Crystal & System & Functional & Remark & Segregation energy relative to a substitutional site in bulk RuAl (negative = favorable segregation) [eV] \\
\hline
Cu_Al at the Σ3 (112)[1$\bar{1}$0] STGB in CsCl-type RuAl & Al-site substitution at the loosest site, GB area per solute 0.87 nm² & DFT-r2SCAN & not checked against measurements; the host has moments that may be an artifact; the solute has traded sites with a host atom; the solute relaxes over 1 Å off that site & -1.09 \\